According to DFT-HSE06, orthorhombic Zr2Zn3Ga in Pmm2 has a density of states within about 0.2 eV of the Fermi energy of 0.351 states/eV per atom, an arithmetic mean of the Voigt and Reuss shear moduli of 85.78 GPa, a VRH-averaged elastic modulus E of 205.3 GPa, a ν (Hill average) of 0.197, a polycrystalline P-wave velocity of 5.625 km s⁻¹ and an aggregate shear-wave velocity V_S of 3.455 km s⁻¹.

At the OFR2 level, tetragonal Y4In2O in I4/mmm (remark: doubtful: the average over energy may be far from the value at the Fermi level itself, and can even change the other way) shows a density of states within about 0.2 eV of the Fermi energy of 0.397 states/eV per atom.

At the PBEsol+SOC level, B2 MnRh (+2.4% (110) biaxial strain, out-of-plane dimension fixed) shows a density of states within about 0.2 eV of the Fermi energy of 0.870 states/eV per atom, a maximum local spin moment of 3.512 Bohr magnetons and a maximum absolute local orbital moment of 0.026 Bohr magnetons. When unstrained MnRh (tetragonal CuAu (L1_0) type, P4/mmm) is measured, the ordered moment is 2.3 μB (for Mn, 77 K, neutron diffraction).

At the DFT-PBEsol level, PdPtH6 in R-3 (+1.6% biaxial strain in the (10-10) plane, other dimensions held) shows a density of states within about 0.2 eV of the Fermi energy of 0.132 states/eV per atom, an E_strain of 1.166 meV/atom and an average in-plane stress (tensile positive) of 1.389 GPa.

According to vdW-DF-C09, ZnNi in R-3m has a density of states within about 0.2 eV of the Fermi energy of 0.726 states/eV per atom.

According to r²SCAN+SOC, B11 TiAu in P4/nmm (+1.6% [001] uniaxial strain) has a density of states within about 0.2 eV of the Fermi energy of 0.501 states/eV per atom, a mean magnitude of the group velocity on the Fermi surface of 4.399 10⁵ m/s, an E_strain of 1.581 meV/atom and a σ (uniaxial, tension positive) of 1.856 GPa.

According to DFT-HSE06, trigonal ordered In0.5Al1.5NAs in P3m1 ((11-20) biaxial strain, ε = -1%) has a density of states within about 0.2 eV of the Fermi energy of 0.042 states/eV per atom.

At the DFT-r2SCAN level, hexagonal Sc3Pb in P6_3/mmc shows a density of states within about 0.2 eV of the Fermi energy of 1.784 states/eV per atom, an arithmetic mean of the Voigt and Reuss shear moduli of 31.78 GPa, a VRH-averaged elastic modulus E of 82.30 GPa, an elastic stiffness coefficient c11 of 98.45 GPa, an elastic stiffness coefficient c12 of 53.24 GPa and an elastic stiffness coefficient c13 of 46.61 GPa.